{"compound": "perovskite CaTiO3 supercell of 8 formula units with 2 Ca replaced by Y and another 1 Ca removed", "system": "lowest-energy configuration found, zero stress, space group Pm, pseudocubic axes a ≤ b ≤ c, single-domain response at 0 K and constant strain", "method": "LDA", "remark": "the same calculation in r2SCAN+rVV10 missed its lab check; the perovskite cell's tilts and polarity may come from its cation order; the cell is polar, so this may be a frozen ferroelectric's response; r2SCAN+rVV10 overestimates undoped CaTiO3's permittivity", "large-signal permittivity along a over ±1 MV/cm": 92.4, "a-axis polarisation induced by a field of 1 MV/cm [μC/cm²]": 8.09, "energy stored per unit volume at 1 MV/cm in the a direction [J/cm³]": 3.81}
{"compound": "anatase TiO2 co-doped with 1 Y on Ti and 1 Cl on O sites per 8 formula units", "system": "lowest-energy configuration found, relaxed to zero stress, space group P1, parent anatase axes with a ≤ b, single domain at 0 K and constant strain", "method": "LDA", "remark": "the same calculation in r2SCAN+rVV10 missed its lab check; functionals give different space groups; the cell is polar, so this may be a frozen ferroelectric's response", "ΔD/(ε_0 ΔE) along b between E = ±1 MV/cm": 56.3, "polarization change ΔP along b under a field of 1 MV/cm applied in the stiffer sense [μC/cm²]": 4.36, "b-axis energy storage density (ESD) at 1 MV/cm in the stiffer sense [J/cm³]": 2.01, "b-axis polarization induced by a 1 MV/cm field of the softer polarity [μC/cm²]": 5.42, "energy stored per unit volume in a 1 MV/cm field along the softer of the ±b directions [J/cm³]": 2.62}
{"compound": "(111) MgO/BeO superlattice in the rock-salt structure", "system": "alternating 5 and 1 cation layers, zero-stress cell, space group C2/m, pseudocubic axes a ≤ b ≤ c, single domain, 0 K, constant strain", "method": "LDA", "remark": "not checked against measurements; r2SCAN+rVV10 misses the rise in permittivity seen in real (Be,Mg)O films", "dielectric constant perpendicular to the layers from a finite difference between ±1 MV/cm": 8.73, "out-of-plane polarisation induced by a field of 1 MV/cm [μC/cm²]": 0.68, "out-of-plane ESD at 1 MV/cm [J/cm³]": 0.34}
{"compound": "r-TiO2 (rutile phase)", "system": "(001) epilayer with 25% of the coherency strain for RuO2, P42/mnm structure, axes of the rutile prototype with a ≤ b, monodomain at 0 K, mechanically clamped", "method": "r2SCAN+rVV10 with PBEsol's Born charges and ε∞", "remark": "this method missed its lab check; undoped rutile TiO2 comes out much too soft", "effective dielectric constant perpendicular to the film plane over a ±1 MV/cm field range": 277, "induced out-of-plane polarisation at a field of 1 MV/cm [μC/cm²]": 24.41, "ESD (1 MV/cm, field normal to film) [J/cm³]": 10.87}
{"compound": "rs-MgO (16-f.u. supercell, 4 Mg replaced with Be)", "system": "one quasi-random cell, (111) film at +2% biaxial strain, space group P1, pseudocubic axes a ≤ b ≤ c, single domain at 0 K and fixed strain", "method": "GGA-PBEsol", "remark": "not checked against measurements; for one orientation of the dopants; r2SCAN+rVV10 misses the rise in permittivity seen in real (Be,Mg)O films", "effective dielectric constant perpendicular to the film plane over a ±1 MV/cm field range": 10.2, "induced out-of-plane polarisation at a field of 1 MV/cm [μC/cm²]": 0.81, "ESD (1 MV/cm, field normal to film) [J/cm³]": 0.41}
{"compound": "oxygen-deficient Ca-doped rutile TiO2 (1 Ti-site Ca and 1 O vacancy in 12 f.u.)", "system": "lowest arrangement found, stress-free, space group Pm, the ideal rutile cell's axes a ≤ b, single domain at 0 K and fixed strain", "method": "r2SCAN+rVV10 with PBEsol's Born charges and ε∞", "remark": "this method missed its lab check; the rutile cell is partly reconstructed; the rutile cell can't hold a distortion that may lower it; functionals disagree on whether it's polar; the cell is polar, so this may be a frozen ferroelectric's response; undoped rutile TiO2 comes out much too soft", "secant permittivity along c between ±1 MV/cm": 190, "induced dipole moment per unit volume at 1 MV/cm along +c or −c, whichever is dielectrically stiffer [μC/cm²]": 15.26, "electrostatic energy density stored under a c-axis field of 1 MV/cm in the stiffer sense [J/cm³]": 5.38, "polarization change ΔP from 0 to 1 MV/cm along the softer of the ±c directions [μC/cm²]": 18.25, "c-axis energy storage density (ESD) at 1 MV/cm for the softer polarity [J/cm³]": 8.04}
{"compound": "rutile TiO2 with 1 Ca for Ti and 1 O vacancy in 16 formula units", "system": "lowest arrangement found, stress-free, space group Fmm2, the ideal rutile cell's axes a ≤ b, single domain at 0 K and fixed strain", "method": "GGA-PBEsol", "remark": "the same calculation in r2SCAN+rVV10 missed its lab check; the rutile cell can't hold a distortion that may lower it; the cell is polar, so this may be a frozen ferroelectric's response; undoped rutile TiO2 comes out much too soft", "secant permittivity along c between ±1 MV/cm": 177, "induced polarization along c at 1 MV/cm [μC/cm²]": 15.56, "c-axis energy storage density (ESD) at 1 MV/cm [J/cm³]": 7.20}
{"compound": "superlattice built from repeated rutile TiO2/GeO2 (110) bilayers", "system": "3 and 1 cation planes in turn, stress-free, space group Pmmm, the ideal rutile cell's axes a ≤ b, single domain at 0 K and fixed strain", "method": "r2SCAN+rVV10 with PBEsol's Born charges and ε∞", "remark": "this method missed its lab check; undoped rutile TiO2 comes out much too soft", "dielectric constant perpendicular to the layers from a finite difference between ±1 MV/cm": 50.0, "out-of-plane polarisation induced by a field of 1 MV/cm [μC/cm²]": 4.34, "out-of-plane ESD at 1 MV/cm [J/cm³]": 2.18}
{"compound": "r-TiO2 (rutile phase)", "system": "(110) film strained 25% of the way to the lattice of WO2, space group Imma, the ideal rutile cell's axes a ≤ b, single domain at 0 K and fixed strain", "method": "r2SCAN+rVV10 with PBEsol's Born charges and ε∞", "remark": "this method missed its lab check; undoped rutile TiO2 comes out much too soft", "effective dielectric constant perpendicular to the film plane over a ±1 MV/cm field range": 125, "induced out-of-plane polarisation at a field of 1 MV/cm [μC/cm²]": 10.99, "ESD (1 MV/cm, field normal to film) [J/cm³]": 5.20}
{"compound": "Ruddlesden-Popper form of Sr5Ti4O13", "system": "(001) film clamped to the lattice of SrVO3, space group Ccce, the ideal Ruddlesden-Popper cell's axes a ≤ b, single domain at 0 K and fixed strain", "method": "LDA", "remark": "the same calculation in r2SCAN+rVV10 missed its lab check", "effective dielectric constant perpendicular to the film plane over a ±1 MV/cm field range": 59.7, "induced out-of-plane polarisation at a field of 1 MV/cm [μC/cm²]": 5.19, "ESD (1 MV/cm, field normal to film) [J/cm³]": 2.59}
{"compound": "8-formula-unit BaTiO3 perovskite supercell with 5 Zr substituted for Ti", "system": "one quasi-random cell, stress-free, space group Amm2, pseudocubic axes a ≤ b ≤ c, single domain at 0 K and fixed strain", "method": "r2SCAN+rVV10 with PBEsol's Born charges and ε∞", "remark": "not checked against measurements; functionals give different space groups; the cell is polar, so this may be a frozen ferroelectric's response", "large-signal permittivity along a over ±1 MV/cm": 81.0, "a-axis polarisation induced by a field of 1 MV/cm [μC/cm²]": 7.08, "energy stored per unit volume at 1 MV/cm in the a direction [J/cm³]": 3.39}
{"compound": "Ruddlesden-Popper Ba3Hf2O7", "system": "stress-free, space group I4/mmm, the ideal Ruddlesden-Popper cell's axes a ≤ b, single domain at 0 K and fixed strain", "method": "r2SCAN+rVV10 with PBEsol's Born charges and ε∞", "remark": "not checked against measurements", "ΔD/(ε_0 ΔE) along b between E = ±1 MV/cm": 31.6, "electric-field-induced polarisation in the b direction under 1 MV/cm [μC/cm²]": 2.71, "energy storage density at 1 MV/cm along b [J/cm³]": 1.34}
{"compound": "perovskite SrTiO3 with 2 Ca for Sr in 8 formula units", "system": "one quasi-random cell, stress-free, space group Pmm2, pseudocubic axes a ≤ b ≤ c, single domain at 0 K and fixed strain", "method": "GGA-PBEsol", "remark": "the same calculation in r2SCAN+rVV10 missed its lab check; the perovskite cell's tilts and polarity may come from its cation order; the cell is polar, so this may be a frozen ferroelectric's response; omits the quantum motion that keeps real SrTiO3 non-polar", "large-signal permittivity along a over ±1 MV/cm": 220, "a-axis polarisation induced by a field of 1 MV/cm [μC/cm²]": 19.39, "energy stored per unit volume at 1 MV/cm in the a direction [J/cm³]": 6.47}
{"compound": "4-formula-unit SrTiO3 perovskite supercell with 3 Ba substituted for Sr", "system": "lowest arrangement found, (001) film at -3% biaxial strain, space group P4mm, pseudocubic axes a ≤ b, single domain at 0 K and fixed strain", "method": "GGA-PBEsol", "remark": "the same calculation in r2SCAN+rVV10 missed its lab check; for one orientation of the dopants; the cell is polar, so this may be a frozen ferroelectric's response; omits the quantum motion that keeps real SrTiO3 non-polar", "effective dielectric constant perpendicular to the film plane over a ±1 MV/cm field range": 22.6, "induced polarization along the film normal at E = 1 MV/cm (stiffer bias polarity) [μC/cm²]": 1.88, "volumetric energy storage density (ESD) at 1 MV/cm across the film thickness in the stiffer bias polarity [J/cm³]": 0.93}
{"compound": "oxygen-deficient Al-doped rutile TiO2 (2 Ti-site Al and 1 O vacancy in 8 f.u.)", "system": "lowest arrangement found, (101) film strained 50% of the way to the lattice of RuO2, space group P1, the ideal rutile cell's axes, single domain at 0 K and fixed strain", "method": "LDA", "remark": "the same calculation in r2SCAN+rVV10 missed its lab check; undoped rutile TiO2 comes out much too soft", "effective dielectric constant perpendicular to the film plane over a ±1 MV/cm field range": 58.2, "induced polarization along the film normal at E = 1 MV/cm (stiffer bias polarity) [μC/cm²]": 4.98, "volumetric energy storage density (ESD) at 1 MV/cm across the film thickness in the stiffer bias polarity [J/cm³]": 2.45}
{"compound": "superlattice built from repeated rutile TiO2/SnO2 (101) bilayers", "system": "1 and 1 cation planes in turn, stress-free, space group Pc, the ideal rutile cell's axes, single domain at 0 K and fixed strain", "method": "LDA", "remark": "the same calculation in r2SCAN+rVV10 missed its lab check; the cell is polar, so this may be a frozen ferroelectric's response; undoped rutile TiO2 comes out much too soft", "dielectric constant perpendicular to the layers from a finite difference between ±1 MV/cm": 23.5, "polarization induced by 1 MV/cm (normal to the layers, in the stiffer sense) [μC/cm²]": 1.98, "energy density stored at 1 MV/cm (normal to the layers, in the stiffer sense) [J/cm³]": 0.99, "polarization induced by 1 MV/cm (normal to the layers, in the softer sense) [μC/cm²]": 2.00, "energy density stored at 1 MV/cm (normal to the layers, in the softer sense) [J/cm³]": 1.00}
{"compound": "perovskite-type KNbO3", "system": "(001) epilayer, biaxial strain -1%, SG P4mm, pseudocubic a ≤ b, single domain, T = 0 K, const. strain", "method": "LDA", "remark": "the same calculation in r2SCAN+rVV10 missed its lab check; functionals give different space groups; the cell is polar, so this may be a frozen ferroelectric's response", "effective dielectric constant perpendicular to the film plane over a ±1 MV/cm field range": 26.2, "induced polarization along the film normal at E = 1 MV/cm (stiffer bias polarity) [μC/cm²]": 2.11, "volumetric energy storage density (ESD) at 1 MV/cm across the film thickness in the stiffer bias polarity [J/cm³]": 1.04}
{"compound": "anatase TiO2 with 2 Al for Ti and 2 interstitial H in 8 formula units", "system": "lowest arrangement found, stress-free, space group P21, the ideal anatase cell's axes a ≤ b, single domain at 0 K and fixed strain", "method": "r2SCAN+rVV10 with PBEsol's Born charges and ε∞", "remark": "this method missed its lab check", "ΔD/(ε_0 ΔE) along b between E = ±1 MV/cm": 36.1, "polarization change ΔP along b under a field of 1 MV/cm applied in the stiffer sense [μC/cm²]": 3.10, "b-axis energy storage density (ESD) at 1 MV/cm in the stiffer sense [J/cm³]": 1.53, "b-axis polarization induced by a 1 MV/cm field of the softer polarity [μC/cm²]": 3.13, "energy stored per unit volume in a 1 MV/cm field along the softer of the ±b directions [J/cm³]": 1.57}
{"compound": "rs-MgO (16-f.u. supercell, 1 Mg replaced with Be)", "system": "(111) film clamped to the lattice of TiN, space group Cm, pseudocubic axes a ≤ b ≤ c, single domain at 0 K and fixed strain", "method": "LDA", "remark": "not checked against measurements; r2SCAN+rVV10 misses the rise in permittivity seen in real (Be,Mg)O films", "effective dielectric constant perpendicular to the film plane over a ±1 MV/cm field range": 9.92, "induced polarization along the film normal at E = 1 MV/cm (stiffer bias polarity) [μC/cm²]": 0.79, "volumetric energy storage density (ESD) at 1 MV/cm across the film thickness in the stiffer bias polarity [J/cm³]": 0.39}
{"compound": "perovskite LaAlO3", "system": "(111) film at -2% biaxial strain, space group C2/m, pseudocubic axes a ≤ b ≤ c, single domain at 0 K and fixed strain", "method": "GGA-PBEsol", "remark": "not checked against measurements", "effective dielectric constant perpendicular to the film plane over a ±1 MV/cm field range": 25.1, "induced out-of-plane polarisation at a field of 1 MV/cm [μC/cm²]": 2.14, "ESD (1 MV/cm, field normal to film) [J/cm³]": 1.07}
{"compound": "perovskite-type LaErO3", "system": "monodomain Pnma crystal, T = 0 K, strain clamped at the stress-free state, pseudocubic axes with a ≤ b ≤ c", "method": "LDA", "remark": "not checked against measurements", "secant permittivity along c between ±1 MV/cm": 46.6, "induced polarization along c at 1 MV/cm [μC/cm²]": 4.04, "c-axis energy storage density (ESD) at 1 MV/cm [J/cm³]": 2.02}
{"compound": "4-formula-unit SrTiO3 perovskite supercell with 1 Cd substituted for Sr", "system": "stress-free, space group Amm2, pseudocubic axes a ≤ b ≤ c, single domain at 0 K and fixed strain", "method": "LDA", "remark": "the same calculation in r2SCAN+rVV10 missed its lab check; functionals disagree on how polar it is; the cell is polar, so this may be a frozen ferroelectric's response; omits the quantum motion that keeps real SrTiO3 non-polar", "large-signal permittivity along a over ±1 MV/cm": 186, "a-axis polarisation induced by a field of 1 MV/cm [μC/cm²]": 16.36, "energy stored per unit volume at 1 MV/cm in the a direction [J/cm³]": 5.88}
{"compound": "rutile TiO2 with 1 P for Ti and 1 N for O in 8 formula units", "system": "lowest arrangement found, stress-free, space group P1, the ideal rutile cell's axes a ≤ b, single domain at 0 K and fixed strain", "method": "GGA-PBEsol", "remark": "the same calculation in r2SCAN+rVV10 missed its lab check; the cell is polar, so this may be a frozen ferroelectric's response; undoped rutile TiO2 comes out much too soft", "ΔD/(ε_0 ΔE) along b between E = ±1 MV/cm": 89.1, "polarization change ΔP along b under a field of 1 MV/cm applied in the stiffer sense [μC/cm²]": 7.24, "b-axis energy storage density (ESD) at 1 MV/cm in the stiffer sense [J/cm³]": 3.53, "b-axis polarization induced by a 1 MV/cm field of the softer polarity [μC/cm²]": 8.37, "energy stored per unit volume in a 1 MV/cm field along the softer of the ±b directions [J/cm³]": 4.27}
{"compound": "anatase TiO2 with 1 Zn for Ti and 1 W for Ti in 8 formula units", "system": "lowest arrangement found, stress-free, space group P-42m, the ideal anatase cell's axes a ≤ b, single domain at 0 K and fixed strain", "method": "LDA", "remark": "the same calculation in r2SCAN+rVV10 missed its lab check", "ΔD/(ε_0 ΔE) along b between E = ±1 MV/cm": 43.6, "electric-field-induced polarisation in the b direction under 1 MV/cm [μC/cm²]": 3.77, "energy storage density at 1 MV/cm along b [J/cm³]": 1.88}
{"compound": "perovskite-type CaTiO3", "system": "(001) epilayer, biaxial strain -1%, SG P21/m, pseudocubic a ≤ b, single domain, T = 0 K, const. strain", "method": "LDA", "remark": "the same calculation in r2SCAN+rVV10 missed its lab check; functionals disagree on whether it's polar; r2SCAN+rVV10 overestimates undoped CaTiO3's permittivity", "effective dielectric constant perpendicular to the film plane over a ±1 MV/cm field range": 191, "induced out-of-plane polarisation at a field of 1 MV/cm [μC/cm²]": 16.86, "ESD (1 MV/cm, field normal to film) [J/cm³]": 5.62}
{"compound": "(110) SrO/BaO superlattice in the rock-salt structure", "system": "2 and 2 cation planes in turn, stress-free, space group Pmmn, pseudocubic axes a ≤ b, single domain at 0 K and fixed strain", "method": "GGA-PBEsol", "remark": "not checked against measurements", "dielectric constant perpendicular to the layers from a finite difference between ±1 MV/cm": 35.2, "out-of-plane polarisation induced by a field of 1 MV/cm [μC/cm²]": 3.03, "out-of-plane ESD at 1 MV/cm [J/cm³]": 1.51}
{"compound": "Ruddlesden-Popper form of Sr4Ti3O10", "system": "(001) film at -2% biaxial strain, space group Cmce, the ideal Ruddlesden-Popper cell's axes a ≤ b, single domain at 0 K and fixed strain", "method": "LDA", "remark": "the same calculation in r2SCAN+rVV10 missed its lab check", "effective dielectric constant perpendicular to the film plane over a ±1 MV/cm field range": 45.5, "induced out-of-plane polarisation at a field of 1 MV/cm [μC/cm²]": 3.94, "ESD (1 MV/cm, field normal to film) [J/cm³]": 1.96}
{"compound": "rs-MgO (16-f.u. supercell, 4 Mg replaced with Sr)", "system": "single SQS cell clamped at its stress-free shape and volume, P1 space group, pseudocubic setting with a ≤ b ≤ c, one domain, T = 0 K", "method": "r2SCAN+rVV10 with PBEsol's Born charges and ε∞", "remark": "not checked against measurements; seems to include a switch that may be irreversible; the cell is polar, so this may be a frozen ferroelectric's response; r2SCAN+rVV10 misses the rise in permittivity seen in real (Be,Mg)O films", "ΔD/(ε_0 ΔE) along b between E = ±1 MV/cm": 70.7, "polarization change ΔP along b under a field of 1 MV/cm applied in the stiffer sense [μC/cm²]": 2.19, "b-axis energy storage density (ESD) at 1 MV/cm in the stiffer sense [J/cm³]": 1.03, "b-axis polarization induced by a 1 MV/cm field of the softer polarity [μC/cm²]": 10.15, "energy stored per unit volume in a 1 MV/cm field along the softer of the ±b directions [J/cm³]": 1.81}
{"compound": "rutile TiO2 with 2 Al for Ti and 1 O vacancy in 8 formula units", "system": "lowest arrangement found, stress-free, space group Cm, the ideal rutile cell's axes a ≤ b, single domain at 0 K and fixed strain", "method": "r2SCAN+rVV10 with PBEsol's Born charges and ε∞", "remark": "this method missed its lab check; a lower form of the rutile cell exists; undoped rutile TiO2 comes out much too soft", "secant permittivity along c between ±1 MV/cm": 66.1, "induced dipole moment per unit volume at 1 MV/cm along +c or −c, whichever is dielectrically stiffer [μC/cm²]": 5.53, "electrostatic energy density stored under a c-axis field of 1 MV/cm in the stiffer sense [J/cm³]": 2.67, "polarization change ΔP from 0 to 1 MV/cm along the softer of the ±c directions [μC/cm²]": 6.01, "c-axis energy storage density (ESD) at 1 MV/cm for the softer polarity [J/cm³]": 2.99}
{"compound": "8-formula-unit BaTiO3 perovskite supercell with 4 Sn substituted for Ti", "system": "one quasi-random cell, stress-free, space group Cc, pseudocubic axes a ≤ b ≤ c, single domain at 0 K and fixed strain", "method": "r2SCAN+rVV10 with PBEsol's Born charges and ε∞", "remark": "this method missed its lab check", "large-signal permittivity along a over ±1 MV/cm": 29.1, "P_ind at 1 MV/cm along the less polarizable of +a and −a [μC/cm²]": 2.42, "stored energy density at 1 MV/cm along a (stiffer field polarity) [J/cm³]": 1.20, "electric-field-induced polarisation at 1 MV/cm along the softer of the ±a directions [μC/cm²]": 2.55, "W_st (1 MV/cm, E ∥ a, softer sense) [J/cm³]": 1.28}
{"compound": "4-formula-unit SrTiO3 perovskite supercell with 1 Hf substituted for Ti", "system": "P4 phase, (001) film epitaxially constrained to the SrVO3 lattice, pseudocubic axes a ≤ b, single domain at constant strain and 0 K", "method": "GGA-PBEsol", "remark": "the same calculation in r2SCAN+rVV10 missed its lab check; for one orientation of the dopants; the cell is polar, so this may be a frozen ferroelectric's response; omits the quantum motion that keeps real SrTiO3 non-polar", "effective dielectric constant perpendicular to the film plane over a ±1 MV/cm field range": 41.6, "induced polarization along the film normal at E = 1 MV/cm (stiffer bias polarity) [μC/cm²]": 3.44, "volumetric energy storage density (ESD) at 1 MV/cm across the film thickness in the stiffer bias polarity [J/cm³]": 1.69}
{"compound": "8-formula-unit SrZrO3 perovskite supercell with 6 Ca substituted for Sr", "system": "one SQS supercell relaxed to zero stress, P21/m symmetry, a_pc ≤ b_pc ≤ c_pc, monodomain, fixed-strain response at T = 0 K", "method": "GGA-PBEsol", "remark": "not checked against measurements", "large-signal permittivity along a over ±1 MV/cm": 51.6, "a-axis polarisation induced by a field of 1 MV/cm [μC/cm²]": 4.48, "energy stored per unit volume at 1 MV/cm in the a direction [J/cm³]": 2.24}